crystal, system, theory, "C–Ge separation averaged over 3 neighbours of the defect's carbon atom (64-site supercell, single-k-point sampling) [angstrom]", total magnetic moment (spin contribution) [Bohr magnetons]
diamond-cubic Ge, "complex of a substitutional Sn dopant and a substitutional C dopant, exp. lattice, q = 0, C3v", r2SCAN, 2.083, 0